DFT results

HSE06 run on C [Fd-3m, No. 227], N substitutional adjacent to an O substitutional (NC–OC), charge 0, spin 1/2, about Cs symmetry, nucleus: C with 4 C at 1.53 to 1.55 Å, 2.33 Å from the atom with the most spin, mean of 2 alike finished: A_iso(¹³C) = 46.1 MHz, b(¹³C) (where A∥ = a + 2b) = 4.31 MHz, spin density integrated over the atom's Voronoi cell = 0.039 electrons, site-projected net spin of s character (PAW sphere) = 0.007 electrons, local p-channel spin population (PAW-sphere projection) = 0.020 electrons
HSE06 run on 4H-SiC [P63mc], Al on Si's site next to interstitial F, 4H polytype, charge -1, spin 1/2, on the hexagonal site of Si, about C1 symmetry, nucleus: C with 4 Si at 1.88 to 1.89 Å, 2.8 Å from the atom with the most spin (remark: this charge is never the stable one) finished: A_iso(¹³C) = 21.4 MHz, b(¹³C) (where A∥ = a + 2b) = 6.40 MHz, spin density integrated over the atom's Voronoi cell = 0.059 electrons, site-projected net spin of s character (PAW sphere) = 0.004 electrons, local p-channel spin population (PAW-sphere projection) = 0.033 electrons